formula, space group, system, theory, remark, result
"OH-terminated m-HfO2(-111) (terminal OH: 2.3 nm⁻², bridging OH: 2.3 nm⁻²)", -, "surface Hf atom (bonded to 6 O and H, and to C of the adsorbate; 1.5 Å below the adsorbate-free surface's top heavy atom; one of 2 alike) beside intact adsorbed AlMe3, θ = 0.76 nm⁻²", r2SCAN on r2SCAN+rVV10 geometries, -, "ground-state QTAIM charge of Hf 2.63 e; QTAIM charge of Hf in the presence of the core hole, including the hole's charge 2.73 e; CLS_max − CLS_min for Hf 4f7/2 over like atoms (initial state) 0.14 eV"
"SiO2(101) (α-cristobalite, single SiOH: 4.9 nm⁻²)", -, "Hf atom (in C7H12HfNO2; bonded to 2 O, N and 5 C, and to O of the surface) of the adsorbed product of the step O-Hf(C5H5)(NMe2)2* + H2O2 → O-Hf(C5H5)(NMe2)(OOH)* + HNMe2 (earlier: HfCp(NMe2)3 binds at O-H and loses NMe2 as HNMe2), θ = 0.61 nm⁻²", r2SCAN on r2SCAN+rVV10 geometries, the product may have lower forms, "ground-state QTAIM charge of Hf 2.40 e; QTAIM charge of Hf in the presence of the core hole, including the hole's charge 2.41 e; extra electrons in the adsorbate's Bader volumes with the core hole relative to the ground state (overestimate of charge transfer) 0.20"
HfZrO4, Pc, "N on O's site, polar orthorhombic phase, Hf and Zr in alternate (001) planes, charge +3, on the O site with 2 Zr at 2.04 to 2.16 Å and 1 Hf at 2.13 Å, atom: Hf with 6 O at 2.05 to 2.13 Å and 1 N at 2.19 Å, 2.2 Å from the defect", r2SCAN meta-GGA, -, Hf Bader charge q (ground state) 2.59 e; defect-induced change in the Bader charge on hafnium -0.07 e